{"compound": "gas-phase reaction WCl5(NEt2) → WCl5 + NEt2", "method": "ωB97M(2)//PBE0-D3(BJ)", "remark": "not checked against measurements; spin-orbit coupling is treated only roughly", "enthalpy of bond dissociation at 298 K [kJ/mol]": 222.4}
{"compound": "the gas-phase reaction AlEt3(C2H4) → AlEt3 + C2H4", "method": "r2SCAN-D4//PBE0-D3(BJ)", "remark": "this method missed its lab check; a ligand is only loosely held", "enthalpy of bond dissociation at 298 K [kJ/mol]": 38.1}
{"compound": "gas-phase reaction SiF3(NEtMe) → SiF3 + NEtMe", "method": "r2SCAN-D4//PBE0-D3(BJ)", "remark": "not checked against measurements", "enthalpy of bond dissociation at 298 K [kJ/mol]": 404.5}
{"compound": "the gas-phase reaction GeCl2(OiPr)2 → GeCl(OiPr)2 + Cl", "method": "CCSD(T)//PBE0-D3(BJ)", "enthalpy of bond dissociation at 298 K [kJ/mol]": 394.9}
{"compound": "gas-phase reaction RhCp(CO)(PMe3) → RhCp(CO) + PMe3", "method": "PBE0-D3(BJ)", "remark": "not checked against measurements; a ground state's spin is unsure", "enthalpy of bond dissociation at 298 K [kJ/mol]": 255.7, "reaction entropy at 298 K and 1 bar [J/(mol K)]": 176}
{"compound": "the gas-phase reaction MoO2H2 → MoO2H + H", "method": "ωB97M-V//PBE0-D3(BJ)", "remark": "not checked against measurements", "enthalpy of bond dissociation at 298 K [kJ/mol]": 294.9, "ΔG_rxn at 298 K and 1 bar [kJ/mol]": 258, "ΔG_rxn at 500 K and 1 bar [kJ/mol]": 233, "ΔG_rxn at 700 K and 1 bar [kJ/mol]": 206}
{"compound": "gas-phase reaction NbF4 → NbF3 + F", "method": "PBE0-D3(BJ)", "remark": "not checked against measurements; a ground state's spin is unsure", "enthalpy of bond dissociation at 298 K [kJ/mol]": 544.5, "reaction entropy at 298 K and 1 bar [J/(mol K)]": 147}
{"compound": "the gas-phase reaction MoCl3(NH2)2 → MoCl2(NH2)2 + Cl", "method": "r2SCAN-D4//PBE0-D3(BJ)", "enthalpy of bond dissociation at 298 K [kJ/mol]": 305.9}
{"compound": "gas-phase reaction SeClI → SeCl + I", "method": "PBE0-D3(BJ)", "remark": "spin-orbit coupling is treated only roughly", "enthalpy of bond dissociation at 298 K [kJ/mol]": 161.7, "reaction entropy at 298 K and 1 bar [J/(mol K)]": 107}
{"compound": "the gas-phase reaction In(triaz)3 → In(triaz)2 + triaz", "system": "triaz: 1,3-diisopropyltriazenido", "method": "ωB97M-V//PBE0-D3(BJ)", "remark": "not checked against measurements", "enthalpy of bond dissociation at 298 K [kJ/mol]": 344.9, "ΔG_rxn at 298 K and 1 bar [kJ/mol]": 268, "ΔG_rxn at 500 K and 1 bar [kJ/mol]": 213, "ΔG_rxn at 700 K and 1 bar [kJ/mol]": 159}
{"compound": "gas-phase reaction WO(NEt2)4 → WO(NEt2)3 + NEt2", "method": "ωB97M-V//PBE0-D3(BJ)", "remark": "not checked against measurements", "enthalpy of bond dissociation at 298 K [kJ/mol]": 228.3, "ΔG_rxn at 298 K and 1 bar [kJ/mol]": 149, "ΔG_rxn at 500 K and 1 bar [kJ/mol]": 97, "ΔG_rxn at 700 K and 1 bar [kJ/mol]": 47}
{"compound": "the gas-phase reaction FeCpMe(CO)2 → FeMe(CO)2 + Cp", "method": "ωB97M(2)//PBE0-D3(BJ)", "remark": "not checked against measurements; far from the other functionals; a ground state's spin is unsure", "enthalpy of bond dissociation at 298 K [kJ/mol]": 583.8}
{"compound": "gas-phase reaction BCl2(NHEt) → BCl2 + NHEt", "method": "r2SCAN-D4//PBE0-D3(BJ)", "remark": "not checked against measurements", "enthalpy of bond dissociation at 298 K [kJ/mol]": 510.1}
{"compound": "gas-phase reaction WMeF5 → WF5 + Me", "method": "r2SCAN-D4//PBE0-D3(BJ)", "enthalpy of bond dissociation at 298 K [kJ/mol]": 209.4}
{"compound": "gas-phase reaction Rh(C5Me5)(CO)2 → Rh(CO)2 + C5Me5", "method": "ωB97M-V//PBE0-D3(BJ)", "remark": "not checked against measurements; unsure, as CCSD(T) disagrees", "enthalpy of bond dissociation at 298 K [kJ/mol]": 356.7, "ΔG_rxn at 298 K and 1 bar [kJ/mol]": 289, "ΔG_rxn at 500 K and 1 bar [kJ/mol]": 243, "ΔG_rxn at 700 K and 1 bar [kJ/mol]": 198}
{"compound": "the gas-phase reaction GeCl3Br → GeCl3 + Br", "method": "ωB97M(2)//PBE0-D3(BJ)", "enthalpy of bond dissociation at 298 K [kJ/mol]": 315.9}